Simulation summary

Calculations on a selenium atom occupying a bromine lattice site in tetragonal KHBr$_2$ (I4/mcm, No. 140) (sublattice concentration 1/16) with WC yield a net magnetic moment of the simulation cell (spin only) of 1 μB and a largest on-site spin moment of 0.663 μB.
With r2SCAN+D3(BJ), we obtain for a 2D sheet of rhombohedral HfSeHBr (R3m, No. 160) (thickness of 2 layers) a harmonic mean of the directional hole effective masses of 0.549 m_e.